First-principles data

InGaZnO₄ in the amorphous phase, Zn atom (with a share of the trapped electrons; neighbours O at 2.03, 2.04 and 2.13 Å; nearest metal Ga at 2.56 Å; 1.8 Å from the defect) at an O vacancy (charge 0; the missing O was bonded to 1 In, 1 Ga and 1 Zn; nearest metals Ga at 1.7 Å, Zn at 1.8 Å, In at 2.4 Å, Zn at 3.2 Å and In at 3.4 Å)
functional: LAK on r2SCAN geometries
remark: such values missed their lab check; a learned potential made the glass
⁶⁷Zn quadrupole coupling constant (C_Q): 15.9 MHz
EFG asymmetry parameter η: 0.03